{"compound": "MgBi2O6", "space_group": "P42/mnm", "system": "Ag substituting for Bi, 1 in 8", "method": "DFT-r2SCAN", "substitution energy [eV]": 5.36}
{"compound": "CrAl₅", "space_group": "C2/c", "system": "Ga_Al (next to 9 Al and 3 Cr), site fraction 1/30", "method": "DFT-HSE06", "remark": "doubtful: it includes the strain energy of another functional's geometry", "substitution energy [eV]": 0.29}
{"compound": "SrMg9Ag2", "space_group": "P6/mmm", "system": "In substituting for Ag, 1 in 12", "method": "DFT-r2SCAN", "remark": "doubtful", "substitution energy [eV]": -0.13}
{"compound": "defect stannite zinc selenogallate", "system": "Ge_Ga, site fraction 1/10", "method": "DFT-r2SCAN", "substitution energy [eV]": 1.96}
{"compound": "Ni3Sn-type Ti₃In", "system": "Nb_In, site fraction 1/6", "method": "vdW-DF", "remark": "doubtful: it includes the strain energy of another functional's geometry", "substitution energy [eV]": 0.69}
{"compound": "ScNbCo4", "space_group": "F-43m", "system": "Pt substituting for Co, 1 in 16", "method": "MACE-MPA-0 (machine-learned potential)", "substitution energy [eV]": -0.80}
{"compound": "Ag4Al5", "space_group": "C2/m", "system": "Mg substituting for Ag (next to 5 Ag and 7 Al), 1 in 12", "method": "DFT-r2SCAN", "remark": "doubtful", "substitution energy [eV]": -0.05}
{"compound": "lanthanum zirconium oxide", "space_group": "Fd3̄m", "system": "Sc_La, site fraction 1/8", "method": "r2SCAN+D3(BJ)", "remark": "doubtful: it includes the strain energy of another functional's geometry", "substitution energy [eV]": 0.77}
{"compound": "Zr5Ge3", "space_group": "Fmmm", "system": "Sb substituting for Ge (9-fold site), 1 in 12", "method": "DFT-HSE06", "substitution energy [eV]": 0.45}
{"compound": "CrPd₉Au₂", "space_group": "P4/mmm", "system": "Ag_Au, site fraction 1/4", "method": "DFT-PBEsol", "remark": "not the ground state", "substitution energy [eV]": 0.15}
{"compound": "Cu9Al2Ge", "space_group": "P4/mmm", "system": "Sb substituting for Ge, 1 in 4", "method": "DFT (LDA)", "remark": "doubtful: it includes the strain energy of another functional's geometry", "substitution energy [eV]": 0.67}
{"compound": "dimagnesium silicide", "space_group": "Fm3̄m", "system": "Cl_Si, site fraction 1/16", "method": "DFT-HSE06", "remark": "doubtful: it includes the strain energy of another functional's geometry", "substitution energy [eV]": 0.36}
{"compound": "Hf₃Zr₂C₃N₂", "space_group": "Cm", "system": "B_C (site 3 of 3), site fraction 1/9", "method": "DFT-HSE06", "substitution energy [eV]": 1.12}
{"compound": "MgLa₂Zn₄In₃", "space_group": "C222", "system": "Au_In (4-fold site), site fraction 1/9", "method": "DFT-r2SCAN", "substitution energy [eV]": 0.07}
{"compound": "TaNb4VN6", "space_group": "R3", "system": "Fe substituting for V, 1 in 4", "method": "DFT-PBEsol", "substitution energy [eV]": 2.35}
{"compound": "NbPd₉Ag₂", "space_group": "P4/mmm", "system": "In_Pd (site 1 of 4), site fraction 1/18", "method": "DFT-PBEsol", "substitution energy [eV]": 0.51}